First-principles data

[hybrid DFT (HSE06)] CaLu2O4 (Fd-3m): calculated E_gap = 5.4 eV
[hybrid DFT (HSE06)] Li4AgI5 (I-4, no. 82): calculated E_gap = 4.6 eV
[hybrid DFT (HSE06)] Ruddlesden-Popper Sr3Hf2O7 (Cmc21, no. 36): calculated E_gap = 5.8 eV
[r2SCAN+rVV10] BaNi2Ga2 (Cmcm): calculated E_gap = 0.0 eV
[DFT (r2SCAN)] KHCO2 (Cmcm, no. 63): calculated E_gap = 4.8 eV
[hybrid DFT (HSE06)] NaMoBr4 (I41md): calculated E_gap = 2.5 eV
[r2SCAN+rVV10] Cs2TiNbSe6 (Cm, no. 8): calculated E_gap = 0.0 eV
[hybrid DFT (HSE06)] Li5GeN3 (Imm2, no. 44): calculated E_gap = 3.1 eV